Relaxed structures from a DFT study of interstitial C near the interface of amorphous HfO2 on amorphous InGaZn4O7

They can include metastable forms and reference structures, such as a clean host or a free molecule. Learned potentials proposed many of the starting structures, and made any amorphous part.

A periodic cell (CGa11Hf40In11O157Zn44, charge +2), relaxed in r2SCAN:
264
Lattice="11 0 0 0 11 0 0 0 26.5684" pbc="T T T"
O 4.24 8.758 0.347
O 0.14 7.318 0.619
O 2.99 6.527 0.684
In 1.263 2.614 0.815
O 9.546 9.528 0.842
Zn 2.152 8.312 0.894
Zn 10.865 10.929 0.863
O 1.656 10.111 0.977
Zn 7.247 7.172 1.126
O 6.626 9.024 1.057
O 6.122 5.59 1.294
O 1.269 4.563 1.429
Zn 3.2 0.206 1.452
O 5.144 0.167 1.459
Zn 5.778 2.015 1.458
In 7.839 10.607 1.601
O 10.675 1.62 1.931
Zn 4.264 5.588 1.914
O 7.602 1.62 2.213
Zn 10.091 8.067 2.227
Zn 4.984 9.221 2.181
O 2.468 1.76 2.347
O 5.08 3.538 2.491
O 8.828 4.187 2.661
Zn 6.834 4.447 2.708
Ga 9.16 2.412 2.752
O 8.389 7.244 2.777
Zn 1.256 5.105 3.211
O 4.882 7.521 3.319
O 3.235 5.36 3.59
Zn 0.807 1.577 3.655
In 3.527 3.036 3.714
O 0.049 6.499 3.749
O 7.571 10.254 3.73
O 10.484 9.277 3.777
O 4.254 10.195 3.826
In 9.039 5.692 4.153
Zn 7.534 8.336 4.237
Zn 5.88 0.145 4.32
O 1.529 3.384 4.339
C 5.598 7.673 4.349
O 9.805 1.754 4.421
O 2.246 8.235 4.528
Zn 9.403 10.75 4.47
O 7.038 4.854 4.631
Ga 0.39 8.033 4.757
O 4.977 1.991 4.925
Ga 3.218 6.67 4.872
O 1.624 0.327 4.994
Ga 2.912 9.941 5.028
Zn 6.283 3.321 5.449
O 5.017 7.251 5.471
O 8.275 7.142 5.697
Zn 0.941 4.498 5.871
O 9.993 4.852 5.891
Zn 9.534 2.923 6.042
O 2.328 5.873 6.322
Zn 6.704 5.983 6.284
O 9.057 10.609 6.331
O 6.05 10.861 6.34
Ga 1.299 1.245 6.562
O 0.158 7.908 6.584
Zn 4.704 1.294 6.741
O 7.711 2.439 6.735
O 3.396 9.54 6.807
O 0.425 2.822 6.899
O 5.381 4.511 6.89
Ga 7.676 0.541 7.007
Zn 5.308 9.182 7.081
In 9.514 6.562 7.333
O 2.931 1.17 7.443
Zn 10.252 9.553 7.378
Zn 3.718 5.131 7.604
O 0.491 0.073 7.751
Zn 1.833 7.447 7.766
O 7.694 5.476 8.031
In 6.635 3.605 8.445
O 6.301 8.229 8.354
Ga 2.628 10.423 8.435
O 5.282 1.998 8.49
Zn 0.641 3.824 8.662
O 10.84 5.607 8.689
O 9.425 8.362 8.744
O 7.634 0.244 8.797
O 3.483 6.787 8.752
O 2.593 4.082 8.931
O 1.598 8.954 8.978
Zn 3.349 2.298 9.203
Ga 0.303 0.896 9.423
In 6.758 6.445 9.645
O 4.216 10.194 9.553
Zn 5.726 0.527 9.681
Zn 4.511 8.249 9.697
O 10.682 2.556 9.759
In 7.721 9.328 9.829
O 2.089 0.746 9.868
O 5.359 4.891 10.036
In 10.955 8.938 10.329
O 10.103 10.88 10.321
Zn 8.278 1.338 10.449
O 7.402 3.118 10.43
Ga 10.343 5.901 10.431
In 3.298 5.492 10.465
O 8.499 6.101 10.852
O 6.227 8.045 10.888
O 4.115 2.103 11.033
O 0.56 7.096 11.083
O 6.932 10.992 11.138
Zn 5.604 3.352 11.381
O 9.01 8.867 11.501
In 3.337 10.976 11.523
Zn 8.487 4.263 11.632
O 3.767 7.296 11.565
Zn 10.803 2.603 11.731
O 10.505 4.531 11.679
O 1.552 9.854 11.954
Zn 2.064 8.008 12.131
O 2.421 4.673 12.176
Zn 9.463 10.635 12.234
O 9.126 1.599 12.293
Zn 2.786 2.662 12.409
Zn 8.333 7.38 12.524
Ga 5.205 7.994 12.58
O 4.75 9.786 12.596
O 1.046 1.856 12.962
Zn 6.418 10.805 12.976
Zn 0.592 5.47 13.059
O 5.168 3.998 13.193
O 3.74 0.966 13.44
O 6.568 7.003 13.381
O 8.228 4.111 13.547
O 1.47 7.132 13.737
Zn 1.064 10.872 13.699
O 6.588 1.624 13.818
Zn 3.51 4.971 13.808
Ga 8.319 2.283 13.866
O 9.593 6.665 13.86
O 10.223 9.974 13.879
Zn 6.528 5.081 13.951
Zn 10.788 8.126 14.3
O 7.171 9.565 14.289
O 2.95 3.155 14.444
O 10.956 4.293 14.626
O 4.528 8.13 14.62
Zn 4.091 10.267 14.571
Hf 4.833 2.209 14.697
O 2.225 9.726 14.887
Hf 1.111 2.679 14.99
O 9.368 1.542 15.184
Hf 9.307 5.273 15.34
Hf 2.598 7.711 15.41
Hf 8.761 10.311 15.367
O 3.079 5.742 15.507
Hf 6.524 7.832 15.512
O 0.999 0.834 15.589
O 7.28 5.891 15.594
O 4.777 0.655 16.008
O 5.075 3.753 16.053
O 0.657 7.936 16.132
O 8.485 8.335 16.112
O 8.217 3.764 16.216
O 7.56 0.459 16.536
O 10.266 9.998 16.621
O 1.803 3.296 16.824
Hf 1.335 10.271 16.865
O 5.392 6.565 17.008
O 5.867 9.094 16.979
O 9.844 6.028 17.133
Hf 8.753 2.071 17.201
Hf 3.371 4.597 17.172
O 2.922 8.75 17.183
Hf 6.6 4.703 17.356
Hf 10.11 8.04 17.454
Hf 5.862 0.052 17.654
O 1.953 0.691 18.091
O 10.244 3.511 18.078
Hf 4.487 7.911 18.19
O 10.161 1.029 18.295
O 7.24 2.826 18.303
O 2.99 6.22 18.351
Hf 0.906 2.294 18.522
O 4.895 4.255 18.52
O 0.339 9.395 18.646
O 7.681 5.766 18.711
O 8.759 8.652 18.921
O 7.484 0.247 19.013
O 4.73 9.874 18.954
O 5.083 1.492 19.21
O 2.322 3.801 19.223
Hf 9.547 5.107 19.169
O 0.304 6.869 19.363
Hf 9.364 10.601 19.556
O 5.664 7.453 19.855
Hf 4.184 3.226 20.104
Hf 1.864 5.687 20.082
Hf 7.196 1.978 20.276
Hf 7.672 7.745 20.342
O 8.623 3.636 20.372
Hf 1.046 8.754 20.377
O 0.625 2.002 20.535
Hf 4.325 10.971 20.53
O 2.756 7.587 20.627
O 2.375 10.298 20.574
O 10.933 4.684 20.746
O 8.967 1.117 20.835
O 8.962 6.406 20.935
O 5.9 3.403 21.109
O 10.87 10.34 21.066
O 3.313 1.66 21.197
O 3.596 5.04 21.188
O 8.371 9.511 21.296
O 6.145 0.514 21.422
Hf 9.985 2.738 21.553
Hf 4.681 7.407 21.669
Hf 1.566 0.697 21.843
O 4.666 9.468 21.898
O 10.922 7.996 22.119
O 6.685 8.048 22.234
O 1.408 5.982 22.335
Hf 10.244 5.894 22.421
O 7.866 2.542 22.676
O 5.747 5.909 22.655
Hf 6.491 10.105 22.759
O 10.823 1.179 22.946
Hf 6.56 4.089 22.939
Hf 9.847 9.899 22.852
O 1.81 3.351 23.005
O 1.601 9.753 23.064
O 10.31 3.95 23.19
Hf 3.025 4.785 23.151
O 3.568 7.328 23.373
O 8.296 5.532 23.452
Hf 1.534 7.743 23.49
O 8.232 10.913 23.543
O 4.651 3.524 23.622
O 2.319 1.031 23.811
O 8.787 8.334 23.864
Hf 7.109 7.089 24.106
O 5.654 0.542 24.228
Hf 0.536 2.543 24.431
Hf 7.759 1.552 24.636
O 10.984 6.761 24.571
O 5.81 8.795 24.629
Hf 3.976 1.992 24.836
O 10.743 9.729 24.79
O 7.172 3.618 24.943
Zn 9.126 4.189 24.885
O 2.541 5.772 24.898
O 9.513 2.155 25.099
Hf 1.75 10.503 25.066
O 5.595 6.141 25.272
O 2.176 8.462 25.316
Hf 4.016 7.305 25.486
O 2.373 2.986 25.617
O 10.965 4.161 25.742
Hf 9.812 8.153 25.689
O 3.605 0.16 25.851
O 0.705 1.026 25.975
O 8.167 7.04 25.968
Hf 5.521 10.28 26.042
O 7.285 0.338 26.245
Zn 5.932 4.444 26.231
O 5.104 2.661 26.329
Hf 1.097 5.704 26.331

A periodic cell (CGa11Hf40In11O157Zn44, charge +2), relaxed in r2SCAN:
264
Lattice="11 0 0 0 11 0 0 0 26.5684" pbc="T T T"
O 4.285 8.73 0.326
O 0.145 7.3 0.622
O 3.001 6.52 0.69
In 1.357 2.555 0.834
O 9.592 9.537 0.834
Zn 2.189 8.315 0.912
Zn 10.963 10.892 0.933
O 6.691 9.014 1.012
Zn 7.283 7.149 1.109
O 1.732 10.092 1.216
O 6.133 5.59 1.299
O 1.31 4.523 1.427
O 5.16 0.137 1.463
Zn 5.768 1.998 1.455
In 7.873 10.618 1.575
Zn 3.25 0.08 1.912
O 10.713 1.623 1.944
Zn 4.269 5.566 1.903
Zn 5.073 9.159 2.119
O 7.619 1.63 2.193
Zn 10.099 8.062 2.22
O 2.495 1.779 2.435
O 5.079 3.536 2.489
Ga 9.18 2.419 2.73
O 8.836 4.193 2.656
Zn 6.841 4.431 2.704
O 8.39 7.246 2.779
Zn 1.254 5.109 3.196
O 4.859 7.59 3.339
O 3.246 5.383 3.595
Zn 0.799 1.622 3.69
O 7.544 10.262 3.707
In 3.536 3.092 3.756
O 0.051 6.498 3.752
O 10.447 9.27 3.786
O 4.141 10.285 3.753
In 9.034 5.695 4.153
Zn 7.543 8.347 4.238
Zn 5.846 0.146 4.285
O 9.793 1.766 4.419
O 1.525 3.423 4.366
C 5.589 7.706 4.366
O 2.228 8.247 4.547
Zn 9.383 10.764 4.461
O 7.036 4.85 4.628
Ga 0.37 8.037 4.761
O 4.974 1.998 4.928
Ga 3.204 6.686 4.884
O 1.577 0.331 5.014
Ga 2.872 9.958 5.04
Zn 6.292 3.315 5.454
O 5.012 7.259 5.476
O 8.26 7.145 5.697
Zn 0.92 4.522 5.887
O 9.974 4.862 5.9
Zn 9.521 2.931 6.043
O 2.32 5.886 6.334
Zn 6.697 5.98 6.28
O 9.034 10.599 6.319
O 6.033 10.858 6.309
Ga 1.274 1.255 6.58
O 0.139 7.909 6.588
Zn 4.689 1.29 6.737
O 7.701 2.437 6.737
O 3.403 9.564 6.799
O 0.405 2.835 6.908
O 5.372 4.513 6.887
Ga 7.657 0.536 6.997
Zn 5.309 9.189 7.088
In 9.498 6.57 7.338
O 2.915 1.176 7.445
Zn 10.236 9.559 7.376
Zn 3.714 5.136 7.61
O 0.462 0.084 7.761
Zn 1.801 7.427 7.788
O 7.686 5.475 8.033
In 6.623 3.606 8.447
O 6.292 8.229 8.357
Ga 2.624 10.425 8.437
O 5.272 1.996 8.482
Zn 0.634 3.833 8.67
O 10.848 5.626 8.688
O 9.415 8.368 8.747
O 7.616 0.239 8.787
O 3.47 6.788 8.761
O 2.588 4.084 8.934
O 1.586 8.96 8.969
Zn 3.342 2.3 9.204
Ga 0.296 0.902 9.433
In 6.755 6.446 9.648
O 4.211 10.194 9.552
Zn 5.719 0.531 9.683
Zn 4.506 8.247 9.702
O 10.679 2.564 9.768
In 7.715 9.33 9.833
O 2.083 0.746 9.87
O 5.357 4.889 10.035
In 10.949 8.947 10.332
O 10.089 10.888 10.325
Zn 8.278 1.337 10.448
O 7.4 3.117 10.427
Ga 10.343 5.909 10.433
In 3.297 5.491 10.471
O 8.499 6.102 10.851
O 6.226 8.045 10.891
O 4.117 2.101 11.03
O 0.559 7.106 11.082
O 6.93 10.997 11.137
Zn 5.606 3.35 11.385
O 9.007 8.87 11.504
In 3.336 10.977 11.525
Zn 8.486 4.263 11.631
O 3.767 7.298 11.568
Zn 10.8 2.609 11.74
O 10.505 4.538 11.679
O 1.549 9.856 11.951
Zn 2.063 8.011 12.133
O 2.42 4.672 12.177
Zn 9.456 10.639 12.241
O 9.123 1.603 12.297
Zn 2.789 2.661 12.411
Zn 8.334 7.381 12.528
Ga 5.204 7.996 12.587
O 4.752 9.789 12.595
O 1.048 1.857 12.962
Zn 6.419 10.809 12.977
Zn 0.59 5.473 13.064
O 5.169 4.001 13.192
O 3.743 0.967 13.439
O 6.57 7.003 13.383
O 8.229 4.114 13.546
O 1.474 7.133 13.738
Zn 1.065 10.873 13.7
O 6.589 1.629 13.818
Zn 3.51 4.972 13.808
Ga 8.32 2.287 13.873
O 9.598 6.666 13.86
O 10.225 9.975 13.88
Zn 6.53 5.081 13.956
Zn 10.792 8.127 14.304
O 7.177 9.567 14.287
O 2.953 3.155 14.444
O 10.957 4.293 14.625
O 4.532 8.133 14.619
Zn 4.093 10.27 14.574
Hf 4.836 2.212 14.699
O 2.228 9.725 14.885
Hf 1.112 2.679 14.991
O 9.376 1.546 15.186
Hf 9.31 5.275 15.344
Hf 2.602 7.713 15.415
Hf 8.766 10.313 15.369
O 3.085 5.744 15.506
Hf 6.529 7.834 15.514
O 1.004 0.834 15.587
O 7.286 5.893 15.596
O 4.779 0.658 16.009
O 5.084 3.756 16.052
O 0.662 7.936 16.134
O 8.49 8.337 16.111
O 8.222 3.764 16.216
O 7.561 0.465 16.527
O 10.271 9.999 16.622
O 1.807 3.3 16.82
Hf 1.341 10.274 16.868
O 5.4 6.571 17.01
O 5.872 9.098 16.977
O 9.849 6.03 17.135
Hf 8.756 2.072 17.207
Hf 3.377 4.598 17.171
O 2.928 8.757 17.185
Hf 6.608 4.708 17.361
Hf 10.116 8.042 17.457
Hf 5.869 0.056 17.653
O 1.962 0.696 18.086
O 10.252 3.514 18.077
Hf 4.492 7.913 18.195
O 10.172 1.031 18.293
O 7.25 2.84 18.309
O 2.995 6.222 18.343
Hf 0.914 2.299 18.519
O 4.903 4.261 18.518
O 0.344 9.399 18.648
O 7.69 5.777 18.718
O 8.764 8.658 18.917
O 7.503 0.264 19.001
O 4.747 9.874 18.958
O 5.093 1.494 19.206
O 2.333 3.804 19.216
Hf 9.557 5.108 19.174
O 0.318 6.874 19.363
Hf 9.376 10.602 19.555
O 5.667 7.446 19.855
Hf 4.194 3.229 20.103
Hf 1.876 5.689 20.081
Hf 7.209 1.983 20.281
Hf 7.679 7.735 20.333
O 8.639 3.639 20.373
Hf 1.063 8.756 20.377
O 0.636 2.007 20.531
Hf 4.34 10.974 20.53
O 2.777 7.589 20.613
O 2.389 10.303 20.558
O 10.95 4.686 20.746
O 8.982 1.119 20.835
O 8.983 6.412 20.932
O 5.911 3.41 21.106
O 10.886 10.342 21.066
O 3.325 1.664 21.195
O 3.6 5.035 21.187
O 8.376 9.514 21.291
O 6.162 0.515 21.415
Hf 9.999 2.739 21.558
Hf 4.689 7.412 21.672
Hf 1.577 0.7 21.831
O 4.685 9.469 21.896
O 10.938 8.007 22.122
O 6.701 8.038 22.219
O 1.421 5.997 22.336
Hf 10.258 5.894 22.424
O 7.875 2.545 22.67
O 5.744 5.91 22.663
Hf 6.52 10.098 22.749
Hf 9.857 9.901 22.847
O 10.835 1.175 22.944
Hf 6.567 4.092 22.939
O 1.802 3.366 23.013
O 1.67 9.752 23.047
O 10.315 3.951 23.192
Hf 3.031 4.784 23.152
O 8.3 5.532 23.438
O 3.57 7.333 23.379
Hf 1.534 7.752 23.503
O 8.252 10.916 23.541
O 4.658 3.52 23.621
O 2.321 1.056 23.793
O 8.795 8.339 23.864
Hf 7.124 7.091 24.102
O 5.689 0.563 24.212
Hf 0.547 2.531 24.446
Hf 7.772 1.553 24.631
O 10.99 6.752 24.568
O 5.848 8.812 24.601
Hf 4.003 1.973 24.832
O 10.789 9.694 24.751
O 7.19 3.619 24.942
Zn 9.141 4.189 24.886
O 2.548 5.762 24.907
Hf 1.806 10.509 25.031
O 9.535 2.145 25.099
O 5.615 6.145 25.277
O 2.181 8.467 25.341
Hf 4.019 7.285 25.484
O 2.388 2.966 25.619
O 10.975 4.158 25.736
Hf 9.835 8.149 25.682
O 3.638 0.114 25.777
O 0.747 0.976 25.997
O 8.199 7.016 25.956
Hf 5.528 10.28 26.023
O 7.288 0.353 26.24
Zn 5.949 4.441 26.23
O 5.115 2.661 26.33
Hf 1.105 5.684 26.344

A periodic cell (CGa11Hf40In11O157Zn44, charge +2), relaxed in r2SCAN:
264
Lattice="11 0 0 0 11 0 0 0 26.5684" pbc="T T T"
O 4.29 8.717 0.439
O 0.128 7.28 0.605
O 2.997 6.515 0.676
In 1.35 2.542 0.828
O 9.614 9.532 0.837
Zn 2.265 8.349 0.945
O 6.701 9.046 1.019
Zn 0.017 10.859 0.954
Zn 7.279 7.179 1.126
O 6.127 5.62 1.306
O 1.316 4.513 1.411
O 5.15 0.157 1.5
Zn 5.757 2.012 1.46
O 1.693 10.028 1.494
In 7.911 10.641 1.559
Zn 4.256 5.552 1.87
Zn 3.242 0.067 1.999
O 10.705 1.613 1.954
O 7.614 1.65 2.199
Zn 10.13 8.008 2.189
Zn 5.162 9.188 2.245
O 2.489 1.798 2.439
O 5.05 3.573 2.465
O 8.835 4.215 2.611
Ga 9.18 2.445 2.711
Zn 6.82 4.452 2.707
O 8.399 7.249 2.778
Zn 1.235 5.125 3.165
O 3.22 5.449 3.561
Zn 0.819 1.638 3.685
In 3.522 3.127 3.748
O 0.047 6.522 3.722
O 5.285 7.834 3.707
O 7.55 10.295 3.685
O 4.114 10.341 3.77
O 10.235 9.186 3.887
In 9.017 5.683 4.128
Zn 5.849 0.203 4.258
O 1.512 3.458 4.35
Zn 8.066 8.53 4.313
O 9.791 1.828 4.43
Zn 9.41 10.897 4.485
O 7.061 4.775 4.636
O 2.228 8.243 4.605
Ga 0.364 8.035 4.772
O 4.919 2.022 4.918
C 5.425 7.957 4.946
O 1.516 0.306 5.024
Ga 3.114 6.619 4.952
Ga 2.881 9.977 5.081
Zn 6.28 3.265 5.479
O 4.841 6.977 5.663
O 8.203 7.136 5.662
Zn 0.894 4.516 5.89
O 9.958 4.906 5.888
Zn 9.513 2.989 6.073
Zn 6.658 5.914 6.245
O 6.11 0.013 6.256
O 8.95 10.464 6.28
O 2.261 5.841 6.41
Ga 1.22 1.261 6.585
O 0.089 7.878 6.579
Zn 5.653 9.149 6.648
Zn 4.643 1.244 6.731
O 7.737 2.464 6.767
O 3.564 9.675 6.781
O 0.39 2.87 6.909
O 5.361 4.451 6.913
Ga 7.718 0.571 7.011
In 9.465 6.58 7.33
O 2.86 1.192 7.44
Zn 10.248 9.552 7.389
Zn 3.723 5.122 7.647
O 0.278 0.182 7.731
Zn 1.659 7.292 7.906
O 7.679 5.47 7.999
O 6.355 8.312 8.253
Ga 2.698 10.405 8.397
O 5.253 1.958 8.476
In 6.603 3.573 8.462
Zn 0.66 3.845 8.686
O 10.917 5.685 8.666
O 7.672 0.264 8.797
O 3.443 6.791 8.841
O 9.425 8.35 8.753
O 1.526 9.005 8.831
O 2.607 4.074 8.95
Zn 3.333 2.275 9.215
Zn 4.625 8.297 9.309
Ga 0.292 0.907 9.434
In 6.773 6.414 9.627
O 4.212 10.186 9.561
Zn 5.723 0.508 9.666
O 2.08 0.697 9.847
O 10.712 2.58 9.783
In 7.723 9.319 9.796
O 5.365 4.861 10.009
O 7.398 3.111 10.429
Ga 10.368 5.923 10.427
In 0.006 8.967 10.353
O 10.122 10.878 10.363
Zn 8.26 1.325 10.467
In 3.315 5.457 10.517
O 8.511 6.111 10.826
O 6.064 7.988 10.77
O 4.124 2.057 11.029
O 0.617 7.108 11.041
O 6.912 10.95 11.124
Zn 5.607 3.317 11.39
O 8.975 8.857 11.487
In 3.339 10.928 11.512
Zn 8.48 4.271 11.628
O 10.477 4.548 11.671
Zn 10.807 2.615 11.751
O 1.58 9.759 11.925
O 2.308 4.552 12.116
O 3.748 6.874 12.081
Zn 2.11 7.934 12.197
Zn 9.429 10.624 12.241
O 9.114 1.6 12.286
Zn 2.785 2.613 12.405
Zn 8.358 7.378 12.543
Ga 5.212 7.931 12.508
O 4.722 9.7 12.569
O 1.037 1.803 12.961
Zn 6.369 10.778 12.967
Zn 0.57 5.437 13.084
O 5.159 4.008 13.164
O 3.747 0.912 13.437
O 6.585 7.029 13.368
O 8.207 4.112 13.539
Zn 3.496 5.08 13.65
Zn 1.058 10.853 13.694
O 6.565 1.621 13.777
O 1.413 7.102 13.787
Ga 8.295 2.282 13.855
Zn 6.507 5.091 13.947
O 9.596 6.651 13.862
O 10.219 9.965 13.87
Zn 10.778 8.123 14.336
O 7.161 9.586 14.294
O 2.966 3.168 14.406
O 10.934 4.259 14.63
Zn 4.089 10.24 14.597
Hf 4.824 2.216 14.683
O 4.533 8.197 14.743
O 2.196 9.71 14.878
Hf 1.138 2.677 14.976
O 9.342 1.532 15.169
Hf 9.296 5.269 15.346
O 3.115 5.742 15.442
Hf 2.599 7.705 15.436
Hf 8.756 10.326 15.362
Hf 6.509 7.849 15.52
O 1 0.844 15.598
O 7.269 5.898 15.585
O 4.779 0.667 16.011
O 5.101 3.748 16.036
O 8.492 8.341 16.094
O 8.209 3.765 16.212
O 0.661 7.954 16.171
O 7.556 0.465 16.54
O 10.257 10.013 16.623
O 1.825 3.306 16.808
Hf 1.325 10.273 16.869
O 5.391 6.562 17.024
O 5.903 9.092 17.024
Hf 3.392 4.61 17.111
O 9.838 6.036 17.132
Hf 8.75 2.074 17.198
O 2.919 8.771 17.201
Hf 6.601 4.712 17.356
Hf 10.09 8.051 17.453
Hf 5.864 0.059 17.655
O 1.947 0.699 18.09
O 10.25 3.525 18.067
Hf 4.485 7.92 18.201
O 10.158 1.045 18.298
O 7.248 2.835 18.308
O 2.976 6.216 18.303
Hf 0.912 2.31 18.509
O 4.891 4.261 18.499
O 7.686 5.767 18.716
O 0.309 9.41 18.664
O 8.739 8.659 18.912
O 7.492 0.257 19.016
O 4.728 9.885 18.958
O 5.096 1.5 19.21
O 2.318 3.801 19.226
Hf 9.549 5.109 19.171
O 0.314 6.879 19.372
Hf 9.373 10.602 19.551
O 5.67 7.463 19.863
Hf 4.188 3.239 20.087
Hf 1.879 5.694 20.054
Hf 7.202 1.98 20.277
Hf 7.673 7.753 20.347
O 8.632 3.634 20.373
Hf 1.058 8.755 20.377
O 0.619 2.012 20.526
O 2.378 10.31 20.537
Hf 4.326 10.985 20.523
O 2.791 7.595 20.572
O 10.939 4.69 20.75
O 8.972 1.111 20.848
O 8.971 6.416 20.937
O 5.904 3.41 21.107
O 10.884 10.346 21.072
O 3.307 1.675 21.174
O 3.599 5.048 21.179
O 8.391 9.502 21.285
O 6.146 0.521 21.43
Hf 9.987 2.738 21.558
Hf 4.677 7.425 21.67
Hf 1.565 0.704 21.806
O 4.653 9.486 21.902
O 10.933 8.011 22.131
O 1.423 6.016 22.326
O 6.676 8.072 22.251
Hf 10.26 5.894 22.411
O 7.868 2.547 22.683
O 5.742 5.916 22.652
Hf 9.822 9.9 22.83
Hf 6.451 10.129 22.789
Hf 6.557 4.094 22.938
O 10.839 1.175 22.951
O 1.794 3.393 23.024
O 1.704 9.739 23.019
Hf 3.035 4.802 23.146
O 10.305 3.95 23.194
O 8.289 5.537 23.446
O 3.565 7.345 23.377
Hf 1.525 7.75 23.517
O 8.22 10.911 23.548
O 4.651 3.519 23.627
O 2.337 1.069 23.763
O 8.777 8.341 23.869
Hf 7.111 7.091 24.102
O 5.657 0.553 24.235
Hf 0.547 2.54 24.441
Hf 7.777 1.561 24.638
O 10.982 6.745 24.57
O 5.764 8.787 24.665
O 10.806 9.668 24.717
Hf 4 1.971 24.841
Zn 9.138 4.197 24.886
O 2.542 5.793 24.892
O 7.191 3.62 24.952
Hf 1.805 10.514 24.962
O 9.539 2.135 25.109
O 5.596 6.13 25.27
O 2.203 8.5 25.36
Hf 4.037 7.319 25.49
O 2.378 2.959 25.618
O 10.972 4.155 25.734
Hf 9.828 8.146 25.674
O 3.605 0.101 25.801
O 0.764 0.939 26.008
O 8.181 7.032 25.962
Hf 5.501 10.279 26.088
O 7.267 0.366 26.247
Zn 5.949 4.449 26.235
O 5.109 2.67 26.334
Hf 1.109 5.686 26.335
